Calculated properties

With transition-state theory on optB88-vdW//r2SCAN+rVV10, we obtain for H2 adsorbed on amorphous Al2O3 with 7.2 OH per nm², carrying the product of MoF6 → MoF5* + F* (with one of the surface's O pulled off it and onto the Mo in the product's settled form, so that the unit has no bond to the surface) (surface cell area 1.11 nm², p = 10 Pa) (remark: not checked against measurements; one patch of a glass that a learned potential made; the precursor's own reaction is doubtful; the slab has a lower form) a log10 of the fractional coverage of physisorbed or chemisorbed intact molecules in equilibrium with the gas at 250 °C, not counting reactions of -8.2. With harmonic transition-state theory on r2SCAN+rVV10//rev-vdW-DF2, we obtain for the reaction Al(CH3CH(CH2)CH3)2(dmap)* → Al(CH3CH(CH2)CH3)2* + dmap* on Al/Ni-terminated NiAl(110) (dmap: 1-dimethylamino-2-propoxide) (remark: the same calculation in rev-vdW-DF2 missed its lab check on barriers; only an estimate, as no saddle converged) a log₁₀ of the forward rate constant k$_f$ (s⁻¹) at 200 °C of 4.5, a log₁₀ of the forward rate constant k$_f$ (s⁻¹) at 300 °C of 6.1, a log₁₀ of the forward rate constant k$_f$ (s⁻¹) at 400 °C of 7.2, a log10 of the reverse rate constant in s⁻¹ at 300 °C, per site at unit coverages of 7.8 and a reactive sticking coefficient at 300 °C (log10) of 0.0. Calculations on single yttrium atom on free-standing graphene with a V6 hexavacancy (one ring) (at its landing site) with r2SCAN+rVV10 yield a Bader charge on the Y atom of 2.08 e, a Hirshfeld atomic spin moment, Y of 0.00 μ_B, a N↑ − N↓ of 0 μ_B and a minimum Y–C separation of 2.78 angstrom. Calculations on Br on O's site in monoclinic HfO2 (space group P21/c) (charge +1, on the O site with 3 Hf at 2.04 to 2.14 Å, atom: O with 4 Hf at 2.02 to 2.27 Å, 4.4 Å from the defect) with PBEsol ΔSCF on r2SCAN geometries (remark: such values missed their lab check) yield an oxygen 1s core-electron binding energy minus its value at the same site in the defect-free lattice of 0.64 eV and a ΔE$_B$(O 1s) relative to the perfect-crystal O site average of 0.88 eV. With optB86b-vdW, we obtain for R-stacked bilayer MoSe$_2$ halfway between the AbA BcB and AbA CaC stackings (registry given bottom first, anions in caps) (remark: not checked against measurements; sensitive to the choice of valence shells) a ΔE$_{tot}$ w.r.t. AbA BcB stacking of 16.81 meV per unit cell and a spacing of the atomic planes bounding the van der Waals gap of 3.291 angstrom. With HSE06-D3(BJ)//r2SCAN+rVV10, we obtain for the reaction GeH2* → Ge* + H2(g) (elimination from an adsorbed fragment; the group's H leaves with one of its own H atoms) bridging the two atoms of one dimer (Ge and Ge) on otherwise clean Si(001)-2×1, with its top layer of Ge (2.36 nm² cell) (remark: not checked against measurements; the surface rearranged as it relaxed) a reaction energy to the separated products of 0.68 eV, a reaction energy, final state = products on the surface before desorption of 0.57 eV and a desorption energy of the gaseous product of 0.11 eV. With PBE0-D3(BJ)//ωB97X-D3(BJ), we obtain for the gas-phase dissociative electron attachment e⁻ + MoO2Cl(NEt2) → MoO2(NEt2)⁻ + Cl (remark: not checked against measurements) a thermodynamic threshold energy at 0 K of 2.95 eV. Calculations on a Co atom (in C5H5Co; bonded to 5 C, and to 3 Si of the surface) of the adsorbed product of the step Si-H* + CoCp2 → Si-Co(C5H5)* + CpH on H-terminated Si(100)-(2×1) (one H per dimer atom) (at a coverage of 0.85/nm²) with r2SCAN on r2SCAN+rVV10 geometries (remark: the product may have lower forms) yield a Co Bader charge (ground state) of 0.06 e, a final-state Bader charge of Co, including the core-hole charge of 0.03 e, a m$_{spin}$ at the Co site (ground state) of 0.98 μ_B, a site-resolved Co spin moment after core-hole creation of 0.34 μ_B and an adsorbate Bader electron gain in the core-hole state (overstates charge transfer) of 0.72. With r2SCAN, we obtain for Zr on Dy's site in Dy2O3 (space group Ia-3) (on the 8a site with 6 O neighbours at a mean 2.28 Å) a nearest-neighbor Zr-O distance (charge state 0) of 2.22 angstrom and a Zr dopant offset from the lattice site at q = 0 of 0.01 angstrom. With RPBE//rev-vdW-DF2, we obtain for the formation of Al(CH$_3$CH(CH$_2$)CH$_3$)2Cl* and TaCl$_4$* from Al(CH$_3$CH(CH$_2$)CH$_3$)2* and TaCl$_5$* on the Al termination of Al$_3$Ta(110) (remark: this method puts whole depositions too far uphill; a pose with a barely broken bond is lower; the program warned about an electronic state) a Δ$_r$E for separately adsorbed species of -1.23 eV. With r2SCAN+rVV10, we obtain for wurtzite Zn0.67Mg0.33O with Ga on 12.5% of the cation sites and compensating vacancies on 6.25% of the cation sites (stress-free, one quasi-random Zn23Mg16Ga6O48 cell, lowest unconstrained path found for polarization reversal in 48 formula units) a volume per cation at the transition state of 23.22 Å3, a c/a ratio at the transition state of 1.569 and a calculated band gap (at the transition state) of 1.91 eV. Calculations on tungsten impurity atoms dissolved in TaSi$_2$ (space group No. 180) (element-rich limits at μ$_i$ = μ$_i$(pure element) or where a vacancy formation energy reaches zero, other compounds neglected) with RPBE on r2SCAN geometries (remark: not checked against measurements) yield an equilibrium E$_a$ for interstitial diffusion from the ground-state site, Ta-rich of 5.80 eV and an equilibrium E$_a$ for interstitial diffusion from the ground-state site, Si-rich of 7.13 eV. With harmonic transition-state theory on RPBE//rev-vdW-DF2, we obtain for the formation of HCl* and Al* from AlCl* and H* on Mo(110) (remark: a lower path, on which other bonds change too, may exist; a much lower path may exist) a log10 of the forward reaction rate per site in s⁻¹ at unit coverages and 200 °C of -21.7, a log10 of the forward reaction rate per site in s⁻¹ at unit coverages and 300 °C of -15.3, a log10 of the forward reaction rate per site in s⁻¹ at unit coverages and 400 °C of -10.8 and a log10 of the reverse rate constant in s⁻¹ at 300 °C, per site at unit coverages of 4.4. With PBE0-D3(BJ)//ωB97X-D3(BJ), we obtain for gaseous AlCl2(OSiMe3) (name: dichloro(trimethylsiloxo)aluminium) (remark: not checked against measurements) a VIE of 10.05 eV, an adiabatic ionization potential of 9.20 eV, an EA (adiabatic) of 1.12 eV and a first VDE of the corresponding monoanion of 2.55 eV. With r2SCAN, we obtain for interstitial O at the Si-terminated NiSi$_2$(111)/Ta-terminated WC-type TaN(0001) coincidence interface (lowest-energy site, one solute atom per 0.88 nm², 7:12 surface unit cell match, twist angle 10.9°, TaN strain -1% and -1%) (remark: an idealized interface, with no sites tried inside the TaN) a minimum O-Ta distance from the solute of 2.02 angstrom, a minimum O-Ni distance from the solute of 2.19 angstrom, a minimum O-N distance from the solute of 2.59 angstrom, a minimum O-Si distance from the solute of 2.63 angstrom, a net Bader charge of the O solute of -1.25 e and an oxygen solute atomic volume from Voronoi analysis of 11.2 Å3. Calculations on O-site vacancy in 3:1 In:Ga amorphous oxide (cation atomic ratio) (sample #1, 180 atoms) with r2SCAN (remark: a learned potential made the glass; not checked against measurements) yield a mean ΔE over all O sites (local relaxation only, reference: most stable form found), charge +2 of 1.40 eV and an energy standard deviation over every O site, q = +2, local relaxation only of 0.64 eV. With r2SCAN+rVV10, we obtain for MeCpH adsorbed on α-cristobalite SiO2(101) with 4.9 single silanols per nm² (coverage 0.61 per nm², intact) a net Bader charge of the adsorbate of 0.06 e and a change in vacuum level on adsorption of -0.23 eV. With transition-state theory on rev-vdW-DF2 on r2SCAN+rVV10 geometries, we obtain for one H2O molecule in amorphous SiOₓ with x = 1.75 (modelled as Si40O70) (remark: not checked against measurements; the glass is a bond-switching model; may hold only below about 10^3 Pa; uncertain by an order of magnitude or more; a real film may be far more permeable) a log10 permeability in mol/(m s Pa) at 25 °C (dilute-gas limit, median of 5 cells) of -24.2. Calculations on a surface Ru atom (bonded to 6 Al and 4 Ru, and to 2 C of the adsorbate; 0.2 Å above the adsorbate-free surface's top heavy atom) beside intact adsorbed Mo(CO)6 on bare RuAl(110) (coverage 1.00 per nm²) with PBEsol ΔSCF on r2SCAN+rVV10 geometries (remark: its lab check passed, but had no case like this; at best metastable, as a reacted form is lower) yield a Ru 3d5/2 relative binding energy (substrate line set to zero) of 0.49 eV. With binary-encounter-Bethe (BEB) theory on Hartree-Fock orbitals with an ωB97M-V threshold, we obtain for gaseous Hf(OH)3 (name: trihydroxohafnium) (remark: not checked against measurements; Hartree-Fock's electronic state may differ from DFT's) a maximum total EI cross section of 9.74 Å² and an electron energy at which the ionization cross section peaks of 85 eV. With transition-state theory on r2SCAN+rVV10, we obtain for tetrakis(dimethylamido)hafnium adsorbed on a full inhibitor layer of (dimethylamino)trimethylsilane (bound by SiMe3(NMe2) → SiC5H14N* + ½ H2; 2.0 per nm²) on bare tungsten(110) (simulation cell cross-section 1.48 nm²) (remark: not checked against measurements; with estimated vibrations) a log10 of the rate coefficient for molecular desorption in s⁻¹ at 150 °C of 12.2. Calculations on the Si adatom on the Si-terminated C54 TiSi$_2$(011) surface (top atoms shifted to the lowest form found in the cut's own cell, with a the shortest axis and c the longest) with r2SCAN (remark: not checked against measurements; its lowest form is Si vacancy plus 2 × Si adatom; a lower path may exist; this form of the face wouldn't be stable in equilibrium) yield an effective attempt frequency ν* (Vineyard) for migration across [$\bar{1}$00] of 87 THz and a TS imaginary frequency, magnitude, across [$\bar{1}$00] of 3.8 THz. With r2SCAN on r2SCAN+rVV10 geometries, we obtain for the reaction Si-H + H2O → Si-OH + H2 of one molecule with one Si-H bond in hydrogenated amorphous silicon nitride (SiN:H) with 20% H (modelled as Si44N62H26) (at one 1.48 Å bond picked for a low transition state, with the attacked Si bonded to 1 H and 3 N, and the leaving H to 1 Si) (remark: not checked against measurements; the glass is a bond-switching model) a reactant complex energy with respect to the isolated molecule and the empty glass of -0.61 eV. With rev-vdW-DF2, we obtain for Sc(CH$_3$)Cl$_2$* → ScCl$_2$* + CH$_3$* on Al/Sc-terminated Al$_3$Sc(111) (remark: this method puts whole depositions too far uphill) a Δ$_r$E for separately adsorbed species of 0.07 eV. With r2SCAN + Boltzmann transport with a constant mean free path, we obtain for SrNiIn4 (space group Cmcm) (r2SCAN structure, axes a < c < b) (remark: this method missed its lab check; the bands' parts of the mean Hall coefficient nearly cancel, so unequal scattering could change even its sign) an ordinary R$_H$ at 295 K (H ∥ a, low-field limit, negative if electron-like) of -1.37 ×10⁻¹⁰ m³/C, an ordinary Hall coefficient R$_0$ at 295 K in a weak field parallel to b (negative for electron-like carriers) of 0.220 ×10⁻¹⁰ m³/C, a low-field ordinary Hall coefficient R$_H$ at 295 K for B ∥ c of 2.06 ×10⁻¹⁰ m³/C and a low-field ordinary Hall constant at 295 K, averaged over field directions (positive if hole-like) of 0.303 ×10⁻¹⁰ m³/C. Calculations on the gas-phase dissociation AlH3(py)⁺ → AlH2(py)⁺ + H (py: pyridine) with ωB97M-V//ωB97X-D3(BJ) (remark: not checked against measurements) yield a reaction energy for dissociation at 0 K of 0.25 eV. Calculations on N on Se's site next to O on Se's site in 2H-WSe2 (space group P63/mmc) (2H polytype, at the measured lattice, charge -1, atom: W with 1 N at 2.02 Å, 1 O at 2.09 Å and 4 Se at 2.54 to 2.55 Å, 2.0 Å from the defect) with r2SCAN ΔSCF (remark: such values missed their lab check, which had only other elements) yield a binding-energy shift of the W 4f photoemission peak from its position in the defect-free material of -0.07 eV, a W 4f BE shift due to initial-state effects, relative to the perfect lattice of -0.15 eV and a screening contribution to the W 4f binding-energy shift with respect to the pristine crystal of 0.08 eV. With r2SCAN, we obtain for an O atom (bonded to 4 In; 3.87 Å from the defect) at an O vacancy (charge 0; the missing O was bonded to 1 In, 2 Ga and 1 Zn; nearest metals Zn at 1.5 Å, Ga at 1.7 Å, Ga at 2.3 Å, In at 2.4 Å and Ga at 3.7 Å) in InGaZnO$_4$ (amorphous, low density, 5.53 g/cm³) (remark: not checked against measurements; a learned potential made the glass; with the core hole its sign may differ) an initial-state ΔBE(O 1s) vs. the O mean in the defect-free film of -0.11 eV and an initial-state O 1s core-level shift (CLS) from the same atom's binding energy in the pristine structure of 0.05 eV. Calculations on the fourth transition state in the aqueous oxidation of the Ge-H bond of GeF3-H by HO2⁻ (3 further explicit waters, etchant at 1 mol/L, multistep oxidation; at this point: 2 H transfers) with ωB97M-V/SMD//B3LYP-D4 yield a bond order (Wiberg) of the Ge–H linkage to the departing fragment of 0.83, a q$_{IAO}$(central Ge) of 1.50 e and an IAO partial charge of the leaving hydrogen atom of -0.18 e. Calculations on gaseous CuH(acac) (name: (acetylacetonato)hydridocopper) with r2SCAN-D4//ωB97X-D3(BJ) (remark: not checked against measurements) yield a VIE of 8.67 eV and an AIE (cation rearranges) of 6.99 eV. Calculations on an isolated pair of neutral Cl and As atoms (lowest electronic state found, relative to the separate atoms) with scalar-relativistic MP2 (remark: not checked against measurements) yield an interaction energy ΔE$_{int}$ at 0.4 Å of 2026.0 eV, an interaction energy ΔE$_{int}$ at 0.45 Å of 1496.8 eV, an interaction energy ΔE$_{int}$ at 0.5 Å of 1110.2 eV, an interaction energy ΔE$_{int}$ at 0.6 Å of 605.3 eV, an interaction energy ΔE$_{int}$ at 0.7 Å of 354.2 eV and an interaction energy ΔE$_{int}$ at 0.8 Å of 222.3 eV. With ωB97X-D3(BJ), we obtain for gaseous SbOCl2 (name: dichlorooxoantimony) a Hirshfeld charge on Sb of 0.54 e, a Hirshfeld charge on O of -0.22 e, a partial charge per Cl atom (Hirshfeld) of -0.16 e, a net Hirshfeld spin population at the Sb site of 0.06, a net Hirshfeld spin population at the O site of 0.89 and a Hirshfeld spin density on each chlorine atom of 0.03.